Formula	System	Theory	Remark	Core-level Si 2p binding-energy shift (relative to the same atom without the defect) [eV]
Si(111)–SiO2 interface	Si atom (bonded to 4 Si at 2.36 to 2.43 Å; 2.6 Å from the defect's centre; 1.5 Å into the Si from the interface) at interstitial H (charge -1; 0.5 Å into the amorphous SiO2 from the interface) in a stack	HSE06 ΔSCF	atoms' shifts narrowly missed their lab check; one small model of the interface; the frozen core made Si's shifts 12% too large in test molecules	-0.94